Simulation summary

Na2NpPuN4 (P2/m) was studied in DFT-r2SCAN, where its elastic shear modulus equals 44.7 GPa, its elastic modulus equals 116 GPa, its Poisson's ratio (μ) equals 0.30, its mass density equals 8.21 g/cm³, its B equals 80.9 GPa and its Ranganathan–Ostoja-Starzewski anisotropy index equals 3.7. C6H8MnO4S2 (P21212) was studied in r2SCAN+rVV10, where its ⟨V_Bader⟩(Mn) equals 10.6 Å3, its ⟨V_Bader⟩(H) equals 5.6 Å3, its ⟨V_Bader⟩(C) equals 7.5 Å3, its ⟨V_Bader⟩(O) equals 15.4 Å3 and its ⟨V_Bader⟩(S) equals 22.9 Å3. Within r2SCAN shifted to the HSE06 gap+SOC, AgBi(SO₄)₂ (#148) is found to have a direct absorption onset at α = 1 μm⁻¹ of 4.66 eV, a calculated offset of the absorption onset above the band gap of 0.36 eV, a direct absorption onset at α = 10 μm⁻¹ of 4.68 eV, a direct optical absorption coefficient α at λ = 589 nm of 0.00 per μm and an ideal solar conversion efficiency of a 0.5 micron thick PV cell without phonon-assisted absorption of 0.0 %. Within DFT-r2SCAN, ScCo₄Ga₃ (#123) is found to have a largest magnetic moment from the spin density integrated over an atomic sphere of 0.89 Bohr magnetons and an energy of the lowest competing magnetic order relative to the lowest altermagnetic order of -52 meV per magnetic atom. Within r2SCAN+rVV10, NaAgReCl6 (P-31c) is found to have an electron effective mass in the ab plane of 5.6 mₑ and an electron effective mass along the c axis of 15 mₑ. Within DFT-r2SCAN, Sr₂PtSn₆ (#38) is found to have a ρ × λ (worst axis) of 108 ×10⁻¹⁶ Ω m². Within DFT-r2SCAN, Hf₂TaZn₆ (#191) is found to have a 450 nm reflectance of 45 %, a 550 nm reflectance of 48 %, a 633 nm reflectance of 53 % and a 650 nm reflectance of 53 %. Within DFT-r2SCAN, Ag₂Au₃Zn₃ (#71) is found to have a Drude plasma frequency of 8.10 eV, an RMS Fermi velocity of 12.4 ×10⁵ m/s, a product of resistivity and mean free path of 9.60 ×10⁻¹⁶ Ω m², a minimum unscreened plasma frequency of 7.64 eV, a maximum plasma frequency of 8.51 eV and a ρ × λ (best axis) of 9.22 ×10⁻¹⁶ Ω m². Within r2SCAN+rVV10, NaTe₆ (#15) is found to have a Drude plasma frequency of 4.46 eV, an RMS Fermi velocity of 14.5 ×10⁵ m/s, a product of resistivity and mean free path of 36.0 ×10⁻¹⁶ Ω m², a minimum unscreened plasma frequency of 0.34 eV, a maximum plasma frequency of 7.68 eV and a ρ × λ (best axis) of 12.2 ×10⁻¹⁶ Ω m². CsLi₂AcSb₂ (#164) was studied in r2SCAN+rVV10, where its enthalpy of formation equals -0.97 eV/atom. Within r2SCAN+rVV10, C₁₀H₄ClNO₂S₂ (#62) is found to have a valence-band separation E_v1 − E_v2 of 0.00 eV. Within r2SCAN+rVV10, CsAsPo₂ (#166) is found to have a m*_DOS (electrons) of 0.088 mₑ, an effective density of states at the conduction band edge at room temperature of 6.6e+17 cm^-3, a splitting between the lowest and second-lowest conduction bands of 1.51 eV, a hole effective mass m_h* of 0.74 mₑ, an effective hole mass for density of states calculations of 3.3 mₑ and an effective valence band density of states (300 K) of 1.5e+20 cm^-3. ordered Na₀.₅Li₀.₅FeP (#99) was studied in DFT-HSE06, where its calculated electronic band gap equals 0.66 eV. Sr2Pd8P (Amm2) was studied in DFT-r2SCAN, where its average Bader charge of Sr equals 1.42 e, its average Bader charge of Pd equals -0.34 e and its average Bader charge of P equals -0.10 e. The 119Sn Mössbauer spectrum of YSnF7 (P21) was studied in DFT-r2SCAN, where its isomer shift at Sn nuclei (CaSnO₃ or SnO₂ standard) equals -0.40 mm/s, its Mössbauer quadrupole splitting of tin equals 0.22 mm/s, its principal component of the electric field gradient at the tin site equals -2.47 ×10²¹ V/m² and its asymmetry parameter of the electric field gradient at Sn equals 0.78. Hf2CoP (P21/m) was studied in DFT-r2SCAN, where its number of 5d electrons per hafnium atom in filled states equals 3.1, its occupied Hf 5d band centre relative to E_F equals -2.39 eV, its number of 3d electrons per cobalt atom in filled states equals 7.9, its occupied Co 3d band centre relative to E_F equals -1.85 eV, its number of 3p electrons per phosphorus atom in filled states equals 3.8 and its occupied P 3p band centre relative to E_F equals -4.55 eV.